Within r2SCAN meta-GGA, InAsF6 (space group R-3, #148) is found to have a m_e* of 0.83 m_e.
Within DFT-LDA, FeC4O4 (space group Ibam, #72) (with the lattice vectors of RuC4O4) (remark: doubtful) is found to have a m_e* of 6.15 m_e.